{"compound": "CHf3Si", "space_group": "No. 63", "system": "(110) slab, 6.5 Å thick", "method": "SevenNet-l3i5 (machine-learned potential)", "surface energy per unit area [J/m2]": 1.85}
{"compound": "CaIrPtSi2", "space_group": "No. 129", "method": "PET-OMAD-S (machine-learned potential)", "wavenumber of the lowest-lying optical phonon at the Brillouin zone centre (negative if imaginary) [cm⁻¹]": 59.26}
{"compound": "RbSnCl2I", "space_group": "P-1", "method": "MACE-MPA-0 (machine-learned potential)", "G_H [GPa]": 2.94, "isotropic Young's modulus in the Voigt–Reuss–Hill (VRH) scheme [GPa]": 7.84, "Poisson's ratio ν_H in the Hill approximation": 0.332, "longitudinal wave velocity of the polycrystalline aggregate [km s⁻¹]": 1.875, "transverse sound velocity v_t of the polycrystalline aggregate [km s⁻¹]": 0.940, "Debye temperature (elastic) [K]": 91.71}
{"compound": "Ag3AuHg2O8", "space_group": "No. 2", "method": "r²SCAN", "ΔE_mix vs. I41/a Ag2HgO4 and I41/a Au2HgO4 [meV/atom]": -3.715}
{"compound": "Yb2O2S (ytterbium oxysulfide)", "space_group": "No. 164", "method": "GGA-PBEsol", "cell volume per atom [Å³ per atom]": 15.0}
{"compound": "inverse Heusler CoMn2Sb", "system": "neutral Mn-on-Co antisite (Mn_Co), periodic cell with 32 atoms", "method": "r²SCAN", "remark": "doubtful: the run may have ended in a false, metastable or unconverged electronic or spin state", "near-Fermi-level density of states (DOS, window half-width ≈ 0.4 eV) [states/eV per atom]": 0.722, "near-E_F spin polarization [%]": -40.80, "total spin magnetic moment of the cell [μB]": 63.23, "largest single-site spin moment (m_max) [μB]": 3.715}
{"compound": "Hf2MoN2Ti", "space_group": "No. 38", "method": "GGA-PBEsol", "near-Fermi-level density of states (DOS, window half-width ≈ 0.4 eV) [states/eV per atom]": 0.541}
{"compound": "S2Se2SnV", "space_group": "No. 8", "system": "I substitutional on Se (I_Se) (next to 1 Sn and 2 V), substitution level 1/12", "method": "r²SCAN", "near-Fermi-level density of states (DOS, window half-width ≈ 0.4 eV) [states/eV per atom]": 0.314, "near-E_F spin polarization [%]": 72.21, "total spin magnetic moment of the cell [μB]": 6.928, "largest single-site spin moment (m_max) [μB]": 1.498}
{"compound": "As2Ga3InP2", "space_group": "No. 25", "system": "neutral P vacancy (V_P) (next to 2 Ga and 2 In), periodic cell with 32 atoms", "method": "GGA-PBEsol", "remark": "doubtful: two programs disagree under PBEsol", "total spin magnetic moment of the cell [μB]": 0.487}
{"compound": "CoPdNi2", "space_group": "P4/mmm", "system": "(110) surface, 9.1 Å film", "method": "HSE", "remark": "doubtful: the run may have ended in a false, metastable or unconverged electronic or spin state", "magnetization M [μB/atom]": 1.05}
{"compound": "double perovskite AlCa2NbO6", "system": "neutral O self-interstitial (O_i), relative to the pure elements, supercell of 40 atoms", "method": "rMS-RPBEl", "remark": "doubtful: it includes the strain energy of another functional's geometry", "E_form [eV]": 2.18}
{"compound": "Fe2Si (diiron silicide)", "space_group": "No. 164", "system": "Al substitutional on Si (Al_Si), substitution level 1/12", "method": "GGA-PBEsol", "unit-cell edge length a [angstrom]": 3.890, "lattice parameter c [angstrom]": 4.780, "mean distance between the dopant and its 8 nearest neighbours [angstrom]": 2.428, "lattice volume change on a per-atom basis [%]": 0.450}
{"compound": "In2SbSe", "space_group": "No. 123", "system": "(110) slab, 8.9 Å thick", "method": "BEEF-vdW", "remark": "doubtful: it includes the strain energy of another functional's geometry", "surface energy per unit area [J/m2]": 0.30}
{"compound": "Al5Ga4Zn", "space_group": "No. 10", "system": "(110) slab, 8.1 Å thick", "method": "LDA", "theoretical E_gap [eV]": 0.00}
{"compound": "Ca2AgIn", "space_group": "Fm-3m", "system": "Hg substituting for Ag, 1 in 8", "method": "mBEEF", "remark": "doubtful: it includes the strain energy of another functional's geometry", "substitutional energy [eV]": -0.64}
{"compound": "Cu3F2O2", "space_group": "No. 14", "system": "(010) slab, 12.0 Å thick", "method": "r²SCAN", "electron affinity χ [eV]": 5.22}
{"compound": "infinite-layer CaCuO2", "system": "Ag substitutional on Ca (Ag_Ca), substitution level 1/8", "method": "r²SCAN", "unit-cell edge length a [angstrom]": 3.813, "lattice parameter c [angstrom]": 3.208, "mean distance between the dopant and its 8 nearest neighbours [angstrom]": 2.608, "lattice volume change on a per-atom basis [%]": 0.333}
{"compound": "HfTe6TiZr", "space_group": "No. 156", "system": "Bi substitutional on Hf (Bi_Hf), substitution level 1/4", "method": "r2SCAN-L", "near-Fermi-level density of states (DOS, window half-width ≈ 0.4 eV) [states/eV per atom]": 0.403}
{"compound": "ScTe3", "system": "neutral Te vacancy (V_Te) (6-fold site) in a sheet, periodic cell with 32 atoms", "method": "r²SCAN", "remark": "doubtful", "work function [eV]": 4.89}
{"compound": "Hf2ZrNi", "space_group": "P4/mmm", "system": "(110) surface, 11.2 Å film", "method": "HSE12", "theoretical E_gap [eV]": 0.00}
{"compound": "CsBi2Br7", "space_group": "P-1", "method": "HSE", "unit-cell edge length a [angstrom]": 7.856, "cell length b [angstrom]": 9.942, "lattice parameter c [angstrom]": 10.76}
{"compound": "AsCdPSr2", "space_group": "No. 36", "system": "(100) slab, 8.7 Å thick", "method": "r2SCAN+D4", "electron affinity χ [eV]": 2.94}
{"compound": "Ag2Li2P2Sr", "space_group": "No. 166", "system": "Si substitutional on P (Si_P), substitution level 1/8", "method": "MS-B86bl", "remark": "doubtful: it includes the strain energy of another functional's geometry", "substitutional energy [eV]": 1.29}
{"compound": "Al2In3PSb4", "space_group": "No. 8", "system": "(010) slab, 6.6 Å thick", "method": "r²SCAN", "surface energy per unit area [J/m2]": 0.54}
{"compound": "InPt2S3", "space_group": "No. 164", "system": "Cd substitutional on In (Cd_In), doped with 16.7% cadmium", "method": "rSCAN", "near-Fermi-level density of states (DOS, window half-width ≈ 0.4 eV) [states/eV per atom]": 0.273}
{"compound": "MgSSeTe4Zn5", "space_group": "No. 6", "method": "HSE", "density ρ [g cm⁻³]": 4.989, "mean nearest-neighbor separation [angstrom]": 2.527, "unit-cell edge length a [angstrom]": 7.367, "cell length b [angstrom]": 4.235, "lattice parameter c [angstrom]": 10.38, "conventional unit cell angle β [°]": 90.32}
{"compound": "AgAu4Cu2", "space_group": "No. 55", "method": "LDA", "near-Fermi-level density of states (DOS, window half-width ≈ 0.4 eV) [states/eV per atom]": 0.307}
{"compound": "CaIn2Pd4", "space_group": "No. 136", "system": "(100) slab, 7.8 Å thick", "method": "GGA-PBEsol", "remark": "doubtful", "near-Fermi-level density of states (DOS, window half-width ≈ 0.2 eV) [states/eV per atom]": 0.484}
{"compound": "AgFeF4", "space_group": "Cmcm", "system": "Sn substituting for Fe, 1 in 6", "method": "GGA-PBEsol", "remark": "not the ground state", "total spin magnetic moment of the cell [μB]": 24, "largest single-site spin moment (m_max) [μB]": 3.923}
{"compound": "MoNbW6", "space_group": "No. 123", "system": "neutral Mo vacancy (V_Mo), relative to the pure elements, supercell of 32 atoms", "method": "vdW-DF-cx", "remark": "doubtful: it includes the strain energy of another functional's geometry", "E_form [eV]": 4.17}
{"compound": "Sr3Ga2Sn3", "space_group": "P21/m", "system": "In substituting for Sn (9-fold site), 1 in 12", "method": "OFR2", "remark": "doubtful: it includes the strain energy of another functional's geometry", "substitutional energy [eV]": 0.30}
{"compound": "BSe", "space_group": "P-3m1", "system": "sheet, 1 layer", "method": "HSE06+D3", "cleavage energy E_cl [J/m2]": 0.21}